[Boltzmann equation in PET-MAD, on a structure that the potential relaxed and DFT didn't] CdInPS in P3m1, temperature: 300: mean lattice thermal conductivity κ_L at 300 K (BTE, machine learning potential) = 14.18 W/(m K), MLIP-BTE lattice thermal conductivity κ_L in the best-conducting direction at 300 K = 15.80 W/(m K), LTC in the most thermally resistive direction at 300 K from the phonon Boltzmann equation with MLIP force constants = 10.95 W/(m K), lattice thermal conductivity anisotropy ratio κ_max/κ_min at 300 K (BTE, machine-learned potential) = 1.44, directionally averaged lattice thermal conductivity κ_L of the isotopically pure crystal at 300 K from the phonon BTE with an ML potential = 14.67 W/(m K), mean frequency-normalised phonon linewidth at 300 K from MLIP-based Boltzmann transport = 0.73 %
[G₀W₀@r²SCAN] Au5CdSi in Cm: G0W0 quasiparticle lifetime of electrons 2 eV above the Fermi level = 15.1 fs, G₀W₀ IMFP for 2 eV electrons = 13.4 nm, G₀W₀ IMFP for 5 eV electrons = 2.4 nm, inelastic lifetime τ of 2 eV holes in the G0W0 approximation = 16.1 fs, inelastic scattering length of holes at 2 eV in the G0W0 approximation = 11.5 nm
[ensemble Monte Carlo (on r²SCAN's valleys corrected by HSE06)] LiInSeS in R3m, bands: hse06, direction: fastest, kelvin: 300, field: 100, length: 50: peak electron drift velocity = 1.11 10⁷ cm/s, field E at which electron v_d reaches 90% of v_max = 190 kV/cm, electron peak-velocity field = 270 kV/cm, electron drift velocity reduction from E_peak to 2E_peak = 24 %, electron drift velocity at 100 kV/cm = 0.66 10⁷ cm/s, mean electron energy ⟨E⟩ (F = 100 kV/cm) = 0.056 eV
[r²SCAN+rVV10] AgMg₂InSe₄(201̄) in Cm: surface energy = 0.51 J m⁻²